Task: estimate the r²SCAN result for AgGeP (space group R3m).
Answer: hole eff. mass (directional harmonic avg.) 0.274 m₀

Q: What does HISS give for Cu2SSiTe3Zn (space group Cm)?
A: The hole eff. mass (directional harmonic avg.) is 0.318 m₀, the isotropic shear modulus μ (Hill approximation) is 30.65 GPa, the Hill Young's modulus EH is 78.80 GPa, the polycrystalline Poisson's ratio ν (Hill average) is 0.286, the longitudinal sound speed in the polycrystalline material is 4.332 km s⁻¹ and the polycrystalline shear wave velocity is 2.373 km s⁻¹.

Task: estimate the r²SCAN result for ClCsLi2Te (space group I4mm) (remark: doubtful).
Answer: hole eff. mass (directional harmonic avg.) 1.189 m₀

Task: estimate the GGA-PBEsol result for Br5ClCs2Pb (space group I4mm) (remark: doubtful: the gap is so narrow that the bands may be inverted).
Answer: hole eff. mass (directional harmonic avg.) 1.075 m₀

Task: estimate the rVV10 result for HgPbS2 (space group P-4m2).
Answer: hole eff. mass (directional harmonic avg.) 0.988 m₀

Task: estimate the r²SCAN result for Ba2Br2CN2 (space group C2/m) (remark: doubtful).
Answer: hole eff. mass (directional harmonic avg.) 2.539 m₀

Task: estimate the r²SCAN result for Pt4SnSi3S4 (space group P1).
Answer: hole eff. mass (directional harmonic avg.) 0.482 m₀, highest Gamma-point phonon wavenumber of the calculated cell 418.2 cm⁻¹ and mixing energy relative to PtSiS and PtSnS in the Pca21 structure 37.05 meV/atom

Task: estimate the r²SCAN result for LiLaAg2P2 (space group P-3m1).
Answer: hole eff. mass (directional harmonic avg.) 0.233 m₀

Task: estimate the GGA-PBEsol result for SSeTe4Zn6 (space group I222) (remark: doubtful).
Answer: hole eff. mass (directional harmonic avg.) 0.331 m₀

Task: estimate the DFT-LDA result for Ag3HfNaS4 (space group P-43m).
Answer: hole eff. mass (directional harmonic avg.) 0.667 m₀

Task: estimate the HSE result for IrAlF6 (space group R-3) (remark: doubtful).
Answer: hole eff. mass (directional harmonic avg.) 6.468 m₀

Q: What does PBEsol+D3 give for AsCa4OSb (space group I4mm)?
A: The hole eff. mass (directional harmonic avg.) is 0.275 m₀, the isotropic shear modulus μ (Hill approximation) is 38.62 GPa, the Hill Young's modulus EH is 94.12 GPa, the C11 is 128.1 GPa and the C12 is 28.20 GPa.

Q: What does GGA-PBEsol give for KBiF4 (space group P4/mmm) (remark: doubtful)?
A: The hole eff. mass (directional harmonic avg.) is 4.314 m₀.

Q: What does N12 give for Na4OCl2 (space group I4/mmm) (remark: doubtful)?
A: The hole eff. mass (directional harmonic avg.) is 2.961 m₀.

Task: estimate the r²SCAN result for NaGaSe2 (space group I-42d).
Answer: hole eff. mass (directional harmonic avg.) 0.533 m₀ and highest Gamma-point phonon wavenumber of the calculated cell 254.5 cm⁻¹

Task: estimate the rMS-RPBEl result for Ca2F6Mg (space group P-31m).
Answer: hole eff. mass (directional harmonic avg.) 2.490 m₀

Q: What does r2SCAN+D4 give for SrInGaSe4 (space group I222)?
A: The hole eff. mass (directional harmonic avg.) is 0.761 m₀, the highest Gamma-point phonon wavenumber of the calculated cell is 268.0 cm⁻¹ and the mixing energy relative to SrIn2Se4 and SrGa2Se4 in the I422 structure is 3.111 meV/atom.

Task: estimate the r2SCAN+D3(BJ) result for La3YTeSe3At4 (space group Cm).
Answer: hole eff. mass (directional harmonic avg.) 0.659 m₀, highest Gamma-point phonon wavenumber of the calculated cell 180.2 cm⁻¹ and mixing energy relative to La4TeSe3At4 and Y4TeSe3At4 in the Cm structure 12.35 meV/atom

Q: What does r²SCAN give for Ca2SnTe3 (space group P-3m1)?
A: The hole eff. mass (directional harmonic avg.) is 0.348 m₀.

Task: estimate the GGA-PBEsol result for AlLuO6W (space group P312).
Answer: hole eff. mass (directional harmonic avg.) 1.670 m₀, isotropic shear modulus μ (Hill approximation) 84.79 GPa, Hill Young's modulus EH 218.5 GPa, C11 331.2 GPa and C12 139.8 GPa

Task: estimate the GGA-PBEsol result for BeCdGe2As4 (space group I-4).
Answer: hole eff. mass (directional harmonic avg.) 0.081 m₀, isotropic shear modulus μ (Hill approximation) 38.24 GPa, Hill Young's modulus EH 96.43 GPa, C11 101.9 GPa and C12 49.60 GPa

Task: estimate the r²SCAN result for Al2Ga2PSb3 (space group Cm).
Answer: hole eff. mass (directional harmonic avg.) 0.168 m₀

Task: estimate the r2SCAN+D3(BJ) result for B2Cs6O5S (space group Pm) (remark: doubtful).
Answer: hole eff. mass (directional harmonic avg.) 7.125 m₀

Q: What does LDA+U give for Li2O4RbV (space group I-42m)?
A: The hole eff. mass (directional harmonic avg.) is 1.998 m₀.